Computed values

Cd2Zn3S3Se2 (R3m) by HSE → lattice parameter a 4.027 Å, c-axis lattice parameter 49.96 Å, density ρ 4.794 g/cc, ⟨dNN⟩ 2.445 Å, separation of the closest pair of atoms 2.346 Å
MgCdZnSe3 (P3m1) by r²SCAN → lattice parameter a 4.178 Å, c-axis lattice parameter 10.28 Å
monoclinic O5 Pb3 Ti1 (P2₁, monoclinic) by HSE → lattice parameter a 5.548 Å, unit cell dimension b 10.71 Å, c-axis lattice parameter 5.716 Å, β angle of the conventional unit cell 94.11 °
WMoGe2Si2 (Amm2) by r²SCAN → lattice parameter a 4.616 Å, unit cell dimension b 4.621 Å, c-axis lattice parameter 7.993 Å
monoclinic Al4 As3 B2 Sb3 (Cm, monoclinic), germanium atom occupying an antimony lattice site (Ge(Sb)) (site 2 of 3), site fraction 1/9 by r²SCAN → lattice parameter a 17.55 Å, unit cell dimension b 3.877 Å, c-axis lattice parameter 7.985 Å, mean separation between the doped site and its nearest neighbour (NN) 2.071 Å, per-atom volume change ΔV/V0 -1.612 %
hexagonal Ag1 S2 Ta1 (P6₃/mmc, hexagonal) by r²SCAN → lattice parameter a 3.322 Å, c-axis lattice parameter 15.81 Å, density ρ 7.756 g/cc, ⟨dNN⟩ 2.419 Å, separation of the closest pair of atoms 2.403 Å
Al4TiGeO10 (Amm2), N substituting for O (next to 2 Al and 1 Ti), 1 in 30 by HSE → lattice parameter a 9.561 Å, unit cell dimension b 3.584 Å, c-axis lattice parameter 9.342 Å, mean distance between the dopant and its 3 nearest neighbours 1.991 Å, per-atom volume change ΔV/V0 0.460 %
Mo3Pt2N (P4132), In substituting for Mo, 1 in 12 by r²SCAN → lattice parameter a 6.898 Å, mean distance between the dopant and its 2 nearest neighbours 2.472 Å, per-atom volume change ΔV/V0 1.907 %
hexagonal Ca4 Cl6 O1 (P6₃mc, hexagonal) by r²SCAN → lattice parameter a 9.055 Å, c-axis lattice parameter 6.850 Å [expt.: a = 9.07, c = 6.86 Å]
tetragonal Ag3 Si1 Te4 (I4̄2m, tetragonal), bromine atom occupying a tellurium lattice site (Br(Te)), site fraction 1/16 by r²SCAN → lattice parameter a 6.287 Å, c-axis lattice parameter 12.52 Å, mean distance between the dopant and its 4 nearest neighbours 3.110 Å, per-atom volume change ΔV/V0 1.264 %
tetragonal CCoTS (Cu₂CoSnS₄) (I4̄2m, tetragonal), manganese atom occupying a copper lattice site (Mn(Cu)), site fraction 1/8 by r²SCAN → lattice parameter a 5.392 Å, c-axis lattice parameter 10.80 Å, mean distance between the dopant and its 4 nearest neighbours 2.395 Å, per-atom volume change ΔV/V0 1.524 %
SrPtGa3 (C2/c), Si substituting for Ga (5-fold site), 1 in 18 by r²SCAN → lattice parameter a 6.328 Å, unit cell dimension b 10.46 Å, c-axis lattice parameter 6.045 Å, mean distance between the dopant and its 5 nearest neighbours 2.568 Å, per-atom volume change ΔV/V0 -0.537 %
hexagonal Nb1 Pd3 (P6₃/mmc, hexagonal) by r²SCAN → lattice parameter a 5.509 Å, c-axis lattice parameter 4.656 Å, density ρ 11.19 g/cc, ⟨dNN⟩ 2.738 Å, average distance from Nb to its 12 nearest neighbors 2.783 Å
Y5Ru2Au (Fmmm) by r²SCAN → lattice parameter a 10.74 Å, unit cell dimension b 10.74 Å, c-axis lattice parameter 13.45 Å
cubic Fe4 Mn1 Sc1 (F4̄3m, cubic), aluminum atom occupying an iron lattice site (Al(Fe)), site fraction 1/16 by r²SCAN → lattice parameter a 6.958 Å, mean distance between the dopant and its 6 nearest neighbours 2.509 Å, per-atom volume change ΔV/V0 0.291 %
rhombohedral C1 Cr1 N1 Nb1 (R3m, rhombohedral) by r²SCAN → lattice parameter a 3.088 Å, c-axis lattice parameter 14.63 Å